Calculated properties

According to r2SCAN, Ta8BC3 (#89) has a crystal density of 15.82 g/cc, a mean nearest-neighbour distance of 2.412 Å, an a of 5.607 Å, a unit-cell parameter c of 4.988 Å, an average distance from B to its 10 nearest neighbors of 2.452 Å and an average distance from C to its 10 nearest neighbors of 2.433 Å.
At the r2SCAN+rVV10 level, a 2D sheet of Sn2TiSe6 (#12) (2-layer) shows a density of electronic states g(E) within roughly 0.2 eV on either side of the Fermi level of 0.150 states/eV per atom.
At the r2SCAN+D3(BJ) level, a 2D sheet of BiSbSe3 (#160) (1L) shows a mean nearest-neighbour distance of 2.854 Å, a thickness between the outermost atoms of 6.938 Å and an a of 4.071 Å.
At the HSEsol level, a sheet of NiPO3 (C2/m) (1 layer) (remark: not the ground state; doubtful: the step to a band edge, which was taken from another method's bands, may not hold here) shows a theoretical bandgap energy of 3.69 eV.
According to LDA, a 2D sheet of Ga6SeS5 (remark: doubtful) has a CBM depth below vacuum of 3.98 eV.
At the PBE level, Al4PSb2As (Cm) shows a GH of 34.89 GPa, an aggregate Young's modulus Y (VRH) of 87.69 GPa, a highest phonon frequency at q = 0 for the cell used in the calculation of 390.2 cm^-1, an Al4PAs3–Al4PSb3 mixing energy (Cm endmembers as reference) of 8.163 meV atom⁻¹, a polycrystalline Poisson's ratio ν (Hill average) of 0.257 and an estimated Vickers hardness (empirical correlation) of 5.268 GPa.
At the PBE+D3(BJ) level, a neutral copper interstitial in indium nitride (#216) (N-rich environment, 32 atoms per supercell) (remark: doubtful: it includes the strain energy of another functional's geometry) shows an E_f of 2.56 eV.
According to SevenNet-0+D3(BJ) (machine-learned potential), Ca12Si3GeO4 (Pmm2) has an average volume per atom of 20.4 A^3/atom.
At the PBEsol level, the (010) facet of ordered Ga0.75Al0.25Sb (#8) (film 6.5 angstroms in thickness) shows a theoretical bandgap energy of 0.00 eV.
At the PBE level, a neutral vacant molybdenum site in A15 GaMo3 (Mo-rich environment, 32 atoms per supercell) shows an E_f of 2.94 eV.
According to PBEsol, a substitutional magnesium impurity at the indium site in ordered Sc0.75In0.25N (#65) (substitution level 1/4) has a substitution energy of -1.23 eV.
According to PBE, a neutral vacant tantalum site (3-fold site) in ε-tantalum nitride (#189) (36-atom supercell) has a density of electronic states g(E) within roughly 0.4 eV on either side of the Fermi level of 0.213 states/eV per atom.